Compound & Symmetry & Functional & Result \\
\hline
Nd4Cu5O11 & C2/m & r2SCAN+U & density 6.99 g/cm³; energy relative to competing phases 36 meV per atom \\
LaCu$_{3}$O$_{6}$ & Cccm & r2SCAN & density 5.09 g/cm³; energy relative to competing phases 121 meV per atom; cohesive energy (E$_{coh}$) 4.60 eV per atom \\
Mg$_{3}$Au$_{2}$Al$_{5}$ & P$\bar{1}$ & r2SCAN & density 5.45 g/cm³; energy relative to competing phases 22 meV per atom; cohesive energy (E$_{coh}$) 3.30 eV per atom; electronic density of states at the Fermi level N(E$_{F}$) 0.25 per eV per atom \\
RhAs$_{4}$ & C2/c & r2SCAN+rVV10 & density 6.72 g/cm³; energy relative to competing phases 134 meV per atom; cohesive energy (E$_{coh}$) 3.88 eV per atom; electronic density of states at the Fermi level N(E$_{F}$) 0.30 per eV per atom \\
Sr2MgIn2N4 & C2/m & r2SCAN & density 5.49 g/cm³; energy relative to competing phases 52 meV per atom; cohesive energy (E$_{coh}$) 3.83 eV per atom \\
MgBeSe$_{2}$ & I$\bar{4}$2d & r2SCAN+rVV10 & density 3.76 g/cm³; energy relative to competing phases 53 meV per atom; cohesive energy (E$_{coh}$) 3.93 eV per atom \\
Al$_{2}$O$_{2}$(CO$_{3}$) & P$\bar{1}$ & r2SCAN+rVV10 & density 2.99 g/cm³; energy relative to competing phases 35 meV per atom; cohesive energy (E$_{coh}$) 6.27 eV per atom \\
BaVO$_{3}$ & R$\bar{3}$m & r2SCAN & density 5.94 g/cm³; energy relative to competing phases 59 meV per atom; cohesive energy (E$_{coh}$) 6.02 eV per atom; electronic density of states at the Fermi level N(E$_{F}$) 0.16 per eV per atom \\